Calculated properties

| Crystal | Space group | System | Theory | Remark | Result |
|---|---|---|---|---|---|
| a free-standing (0001) film of 6 cation layers cut from hexagonal (P-3m1) La2O3 | - | indexed on a 3.9 × 3.9 × 6.1 Å cell, 2×2 cell, bare, doped with 1 Si for La and 1 N for O per 53 Å² cell, dopants in the middle layers | r2SCAN+rVV10 | not checked against measurements | mean change on doping in the bond vectors of cation layer 1 (counted from the surface, mean of both faces) 0.17 Å; mean change on doping in the bond vectors of cation layer 2 (counted from the surface, mean of both faces) 0.19 Å; mean change on doping in the bond vectors of cation layer 3 (counted from the surface, mean of both faces) 0.39 Å |
| elementary step Al(CH₃)₃(ads) + ZrF₄(ads) → Al(CH₃)₃F(ads) + ZrF₃(ads) on Al-terminated D0_23 ZrAl₃(110) | - | - | rev-vdW-DF2 | this method puts whole depositions too far uphill | reaction energy (each species adsorbed separately) 0.99 eV |
| titanium disilicide | Cmcm | interstitial carbon (Cᵢ) diffusion | RPBE on rescaled r2SCAN geometries | not checked against measurements | migration barrier for diffusion within the (010) plane (without zero-point energy) 1.62 eV; migration barrier for diffusion within the (010) plane (with zero-point energy from r2SCAN) 1.58 eV |
| a-Ga-Zn-O (cation ratio Ga:Zn = 5:1) | - | Ga atom (bonded to 4 O; 3.95 Å from the defect) at an O vacancy (charge 0; the missing O was bonded to 1 Ga and 2 Zn; nearest metals Ga at 1.5 Å, Zn at 1.6 Å, Zn at 2.5 Å, Ga at 3.2 Å and Ga at 3.5 Å) | r2SCAN | such values missed their lab check; a learned potential made the glass; the sign means little, as η is near 1 | quadrupole coupling C_Q of ⁷¹Ga 12.8 MHz; field-gradient asymmetry η 0.98 |
| Mg/Zr co-substituted AlN in the layered hexagonal phase, kept flat, with cation-site fractions of 16.7% and 16.7%, respectively | - | in-plane lattice fixed to that of wurtzite (0001) at -2% biaxial strain, one Al₃₂Mg₈Zr₈N₄₈ special quasirandom structure | r2SCAN | not checked against measurements | energy relative to the wurtzite film 400.4 meV per formula unit |
| c-boron nitride | - | interstitial nitrogen, charge 0, D2 but nearly D2d symmetry, local vibrational mode: the highest of 2, mainly a stretch of N-N | HSE06 at r2SCAN's lattice | - | harmonic wavenumber 1763 cm-1 |
| a-SiO₂ surface, OH coverage 4.1 nm⁻² | - | reaction O-H* + O-SiH2Me* → (O)2SiHMe* + H2 (later ligand exchange; following O-H* + SiH3Me → O-SiH2Me* + H2; the grafted Si is bonded to one O of the surface), cell cross-section 1.45 nm² parallel to the surface | r2SCAN+rVV10 | one patch of a glass that a learned potential made | length of the new Si-O bond in the product 1.66 Å; length of the new H-O bond in the product 0.97 Å |
| orthorhombic antimony selenide | - | bismuth on the antimony site, Wyckoff position 4c, coordinated by 6 Se at an average distance of 2.95 Å, most favourable growth conditions, Δμ_Bi = -0.37 eV and Δμ_Sb = 0 eV relative to the elemental phases | r2SCAN+rVV10 with HSE06 band edges | not checked against measurements | formation energy with Fermi level at valence band top (charge +2) -0.20 eV; formation energy with Fermi level at valence band top (charge 0) 0.03 eV; formation energy with Fermi level in mid gap 0.03 eV |
| SiO₂/4H-SiC(11-20) system with nitrogen incorporation | - | interstitial H (charge +1; at the interface; nearest its centre are H at 0.0 Å, N at 1.0 Å and O at 2.3 Å) in a stack | PBEsol on HSE06 geometries | atoms' shifts narrowly missed their lab check; one small model of the interface | initial-state Si 2p binding-energy shift caused by the defect (one atom 3.0 Å from the defect's centre) 0.60 eV; initial-state N 1s binding-energy shift caused by the defect (one atom 3.1 Å from the defect's centre) 0.63 eV; initial-state C 1s binding-energy shift caused by the defect (mean over 3 atoms 3.2 Å from the defect's centre) 0.58 eV; initial-state Si 2p binding-energy shift caused by the defect (mean over 2 atoms 3.3 Å from the defect's centre) 0.52 eV; initial-state O 1s binding-energy shift caused by the defect (one atom 3.5 Å from the defect's centre) 0.41 eV |
| hydroxylated monoclinic HfO₂ (001) facet with 7.6 μ-OH groups per nm² | - | C atom (in C12H29N3Ta; bonded to 2 H, N and C; one of 4 alike) of the adsorbed product of the step O-H* + Ta(NtBu)(NEt2)3 → O-Ta(NtBu)(NEt2)2* + HNEt2, surface coverage 0.95 nm⁻² | HSE06 ΔSCF on r2SCAN+rVV10 geometries | its lab check passed, but had no case like this; the product may have lower forms | core-level C 1s binding energy (from the vacuum level of the adsorbate-free surface, calibrated to one measured line) 290.37 eV |
| aluminum nitride | - | sulfur on the nitrogen site complexed with sulfur on the nitrogen site, charge -1, spin 1/2, about Cs symmetry, nucleus: S with 4 Al at 2.21 to 2.37 Å, part of the defect, 3.35 Å from the atom with the most spin | HSE06 | the isotropic part lacks core polarization | principal ³³S hyperfine value (smallest in size) 0.44 MHz; principal ³³S hyperfine value (middle in size) 0.50 MHz; principal ³³S hyperfine value (largest in size) 0.67 MHz |
| (0001) facet of hexagonal wurtzite ZnO hydroxylated to 5.6 bridging OH sites per nm² | - | band of the Zn-O stretch of OH bonded to Zn (one mode per cell) at the reacting site after the step O-H* + HfCl4 → O-HfCl3* + HCl, cell covering 1.1 square nanometres | rev-vdW-DF2 | such values missed their lab check in r2SCAN+rVV10; the slab has an unscreened polarization field; the product may have lower forms | harmonic wavenumber 457 cm-1 |
| a-In-Zn-O (cation ratio In:Zn = 1:2) | - | Zn atom (bonded to 4 O at 1.89 to 2.05 Å), pristine, quenched model 5 | HSE06 on r2SCAN geometries | such values missed their lab check; a learned potential made the glass | quadrupole coupling C_Q of ⁶⁷Zn -23.0 MHz |
| a-In-Ga-O (cation ratio In:Ga = 1:2) | - | O atom (bonded to 3 In and 1 Ga; to 2 In and 1 Ga without the defect; 2.58 Å from the defect) at interstitial H (charge -1; as H on metal; nearest metals Ga at 1.8 Å, In at 2.0 Å, In at 2.1 Å, Ga at 3.0 Å and Ga at 3.6 Å) | r2SCAN | not checked against measurements; a learned potential made the glass; usually not the lowest form at this charge; without the cell's charged background, about 0.2 eV higher per unit of positive charge; with the core hole its sign may differ | initial-state O 1s binding-energy shift (relative to its element's mean in the defect-free film) 0.45 eV; initial-state O 1s binding-energy shift (relative to the same atom without the defect) 0.21 eV |
| a-In-Ga-O (cation ratio In:Ga = 1:1) | - | In atom (bonded to 5 O; 3.56 Å from the defect) at interstitial H (charge +1; as a hydroxyl; nearest metals In at 2.6 Å, In at 2.6 Å, In at 3.0 Å, In at 3.4 Å and In at 3.4 Å) | LAK on r2SCAN geometries | such values missed their lab check, which had only other elements; a learned potential made the glass | quadrupole coupling C_Q of ¹¹⁵In 187 MHz |
| HfZrO4 | Pc | Co on Hf's site, polar orthorhombic phase, Hf and Zr in alternate (001) planes, charge 0, spin 5/2, about C1 symmetry, nucleus: Zr with 7 O at 2.05 to 2.29 Å, 3.65 Å from the atom with the most spin | DD-PBE0 on HSE06 geometries | hardly checked against measurements for such a metal; a lower, rearranged state exists; the isotropic part is numerically unsure by about 3 MHz; the isotropic part lacks core polarization | isotropic ⁹¹Zr hyperfine coupling a -2.33 MHz |
| atomic I adsorbate on Si-terminated tetragonal WSi₂(112) with a preadsorbed I density of 5.6 per nm² | - | 1.24 nm² of surface per periodic cell | optB88-vdW//rev-vdW-DF2 | the same calculation in rev-vdW-DF2 missed its lab check on clean surfaces; the surface itself rearranges; the layer rearranges into a higher form than its reference, and a lower one may exist; the layer has a lower arrangement that the search missed; may include a further rebuilding of the surface | adsorption energy (negative if bound) -1.66 eV; change in adsorption energy from the clean surface (positive if weaker) 1.09 eV |
| gallium arsenide | - | hydrogen at an interstitial site complexed with magnesium on the gallium site, charge -1, spin 1/2, about Cs symmetry, nucleus: Mg with 1 H at 2.08 Å and 4 As at 2.53 to 2.58 Å, part of the defect, 2.08 Å from the atom with the most spin | HSE06 | this charge is never the stable one; not fully relaxed; the isotropic part lacks core polarization | principal ²⁵Mg hyperfine value (smallest in size) -2.80 MHz; principal ²⁵Mg hyperfine value (middle in size) -2.84 MHz; principal ²⁵Mg hyperfine value (largest in size) -3.79 MHz |
| polar Pca2₁ phase of HfO₂ with 6.25 cat.% Sn | - | film constrained in plane to the (111) net of the polar phase, biaxially strained by +2%, own lowest-energy orientation, alloy modeled by one Hf₃₀Sn₂O₆₄ SQS | r2SCAN | not checked against measurements | energy relative to the polar Pca21 film 0.0 meV per formula unit |
| acid hydrolysis of the Zn–Te bond in the ZnTe cluster model Zn(OH)(H₂O)₂-TeH by aqueous H₃O⁺ | - | 3 more waters included explicitly, 1 mol dm⁻³ etchant, proceeds by hydrolysis | ωB97M-V/SMD//B3LYP-D4 | this method missed its lab check; the metal has fewer neighbors than in many solids, so may react far more easily than its film; the metal may hold too few waters; ωB97M-V's barriers on metals are below measured ones | Gibbs energy barrier at 25 °C (largest rise from the reactants or any minimum reached first) 40.4 kJ/mol; log10 of the Eyring rate per bond in s⁻¹ (25 °C, 1 mol/L of etchant) 5.7 |
| pristine (0001) facet of α-phase Al₂O₃ | - | N atom (in NH2; bonded to 2 H, and to Al of the surface) of the adsorbed product of the step NH3 → NH2* + H* (NH3 dissociates at a bond to H), surface coverage 0.73 nm⁻² | r2SCAN ΔSCF on r2SCAN+rVV10 geometries | not checked against measurements; the product may have lower forms | core-level N 1s binding-energy shift (relative to N bonded to 3 H in gaseous NH3) -3.17 eV; initial-state part of the N 1s shift (relative to N bonded to 3 H in gaseous NH3) -1.33 eV; final-state (screening) part of the N 1s shift (relative to N bonded to 3 H in gaseous NH3) -1.84 eV |
| an N vacancy near the interface of Si3N4 on GaN(1-100) | - | 2.5 Å into the amorphous Si3N4 from interface 2, at a site bonded to 3 Si | HSE06 | one site in one model; one charge is only metastable; the glass itself may hold the carrier; this method missed its lab check | transition level above valence band of GaN (+2/+1) 0.75 eV; transition level below conduction band of GaN (+2/+1) 2.46 eV; transition level above valence band of amorphous Si3N4 (+2/+1) -0.22 eV; transition level below conduction band of amorphous Si3N4 (+2/+1) 4.66 eV |
| rutile SnO2 | P42/mnm | Ga on Sn's site next to Nb on Sn's site, in its lowest form at each charge | DD-r2SCAN | not checked against measurements | relaxation volume (charge 0) -6.2 Å³; slope of the formation energy with tensile biaxial strain in the (001) plane (charge 0) 74 meV/%; slope of the formation energy with tensile strain under uniaxial stress along [100] (charge 0) 15 meV/% |
| (Ca, Ta) co-doped monoclinic Hf₀.₅Zr₀.₅O₂ (P21/c) with 3.12% Ca and 6.25% Ta on the cation sites | - | zero stress, one Zr₁₅Hf₁₄Ta₂CaO₆₄ special quasirandom structure (SQS) | HSE06 on r2SCAN+rVV10 geometries | not checked against measurements | highest filled level relative to the polar Pca21 phase's (aligned at the anions) -0.01 eV; lowest empty level relative to the polar Pca21 phase's (aligned at the anions) -0.08 eV |